compound	space group	system	functional	remark	result
Cd3SnSe4	I-42m	(100) face, 9.4 Å film	N12	-	ionization potential 4.93 eV
ZrTa3Ga2	Fmm2	(110) face, 8.9 Å film	HISS	doubtful: it includes the strain energy of another functional's geometry	surface energy per unit area 2.58 J/m2
Co5RuNi6Cu3	P31m	-	DFT-HSE06	doubtful	enthalpy of formation -0.05 eV per atom
WPt2Ni2	C2/m	neutral W monovacancy (VW), 30-atom cell, from the pure elements	DFT-r2SCAN	-	E_f 3.06 eV
RbKPtTe2	Imm2	-	SevenNet-l3i5+D3(BJ) (machine-learned potential)	-	lowest optical phonon frequency at Γ (imaginary shown as negative) 27.73 cm^-1
A15 Nb3Ir	-	Cu substitutional on Nb (CuNb), 1 in 24	r2SCAN+rVV10+SOC	doubtful: it includes the strain energy of another functional's geometry	substitution energy E_sub 1.40 eV
In8P7As	Amm2	neutral As-on-In antisite (AsIn) (site 1 of 6), 32-atom cell	DFT-r2SCAN	-	theoretical max. energy gap near EF 0.213 eV; theoretical energy gap between occupied and unoccupied states 0.213 eV
Ti3Ta3Ge4	C2	neutral Ti monovacancy (VTi) (site 1 of 2), 30-atom cell, from the pure elements	DFT-HSE06	doubtful: it includes the strain energy of another functional's geometry	E_f 3.39 eV
ScTiO	P4/nmm	(110) face, 4.4 Å film	DFT (LDA)	doubtful: it includes the strain energy of another functional's geometry	surface energy per unit area 1.66 J/m2
Sc2ZrPd3	P4/mmm	neutral B interstitial, 24-atom cell, from the pure elements	r2SCAN+D3(BJ)	doubtful: it includes the strain energy of another functional's geometry	E_f -0.70 eV
Fe13Co2Ir	P4/mmm	-	DFT-PBEsol	-	theoretical energy band gap 0.00 eV
Pd8AuSn2	C2/m	(001) face, 12.1 Å film	PET-OMAD-S (machine-learned potential)	-	surface energy per unit area 1.38 J/m2
CdAt2	P-3m1	-	TPSS	-	conduction-band effective mass 0.14 m0
Sc2AlSi2	P4/mbm	-	rVV10	-	D(E) averaged from about 0.4 eV below to about 0.4 eV above EF 0.393 states/eV per atom
famatinite Cu3SbS4	I-42m	Li substituting for Sb, 1 in 4	DFT-r2SCAN	-	cell parameter a 5.326 Å; cell length c 10.73 Å; average bond length at the dopant site (4 nearest neighbors) 2.383 Å; change in average atomic volume -1.775 %
Hf2Zn3	Cmcm	(001) surface, 6.3 Å film	DFT-r2SCAN	-	theoretical energy band gap 0.00 eV